First-principles data

## Sc2Hf3Sb3 [Cmcm]
DFT-r2SCAN results
remark: the magnetic order is undecided
largest site-resolved magnetic moment: 0.33 Bohr magnetons
saturation magnetisation μ_0M_s: 0.00 T
absolute value of the spin polarization at E_F: 0.00 %
energy of the lowest non-ferromagnetic order relative to the ferromagnetic state: -1.2 meV per magnetic atom

## O13P4Sr3 [P-1]
DFT-r2SCAN results
magnetic moment per atom: 0.00 Bohr magnetons per atom

## AgCTi2 [P-3m1]
DFT-r2SCAN results
ΔH_f: -0.55 eV per atom

## BaMnO7P2 [P-1]
r2SCAN+U results
ΔH_f: -2.80 eV per atom

## S2V [P31m]
r2SCAN+rVV10 results
ΔH_f: -1.04 eV per atom

## CaMg2Te3 [P6_3/mmc], carriers: holes
HSE06 with spin-orbit coupling where it matters, at 300 K results
HSE06 density-of-states hole mass m_dh: 0.53 m0

## BiLiOTe [P4/nmm]
DD-r2SCANH with spin-orbit coupling results
difference between the lowest direct and fundamental band gaps (E_dir − E_g) in DD-r2SCANH: 0.08 eV

## Ir2Ga [Pm]
DFT-r2SCAN results
average energy of a set of vacancies: 1.05 eV

## LiRhZn2 [Fm-3m]
DFT-r2SCAN results
atomic volume: 13.2 Å^3/atom

## AcLiMg7N16Zn15 [P3m1]
r2SCANh results
atomic volume: 11.3 Å^3/atom

## AsS2 [C2221]
r2SCAN+rVV10 results
ΔH_f: 0.02 eV per atom

## CrMgN4Zr2 [I-4m2], hydrogen in an interstitial position
DFT-r2SCAN results
E_bind (single H interstitial): -1.65 eV
ΔV on adding one H atom: 5.2 Å3
change in total magnetic moment of the cell on adding one H atom: 0.20 Bohr magnetons

## Mg8Cd7Sn16GeP32 [P-4]
HSEsol results
magnetic moment per atom: 0.00 Bohr magnetons per atom

## Ba8O24Ru7 [R-3m]
DFT-r2SCAN results
calculated bandgap energy: 0.51 eV

## Na8GdGa4AlGe6O24(BH4)2 [P-4]
DFT-r2SCAN results
atomic volume: 14.2 Å^3/atom

## Na2O9Ti4 [P2_1/m]
DFT-r2SCAN results
bulk modulus K: 80 GPa

## ordered Mg0.25Zn0.75Se [P-43m]
r2SCAN+rVV10 results
magnetic moment per atom: 0.00 Bohr magnetons per atom

## Hf3TiO2(AsO4)4 [Cm], neutral O vacancy
DFT-r2SCAN results
total magnetic moment change ΔM upon vacancy formation: 0.00 Bohr magnetons

## O5Pb2U [Pbcn]
HSE06+D3 results
atomic volume: 17.4 Å^3/atom

## CdFRbS [P6_3mc]
r2SCAN+rVV10 results
bulk modulus K: 37 GPa

## CdCuGeNaS4 [I-4]
the study of doping limits (r2SCAN, against HSE06's band edges) results
E_F − E_V at the p-type doping limit: 1.08 eV
E_CBM − E_pin for n-type doping: 0.56 eV
lower of the n-type and p-type doping limits: 0.56 eV

## GeOs5Ti4 [P2_1/m], (001) surface plane
DFT-r2SCAN results
workfunction: 4.15 eV

## Co5Pt4Ga3 [C2/m], (10-1) surface
DFT-r2SCAN results
E_surf: 1.46 J/m^2

## Pd3Te [I4/mmm]
DFT-r2SCAN results
bulk modulus K: 43 GPa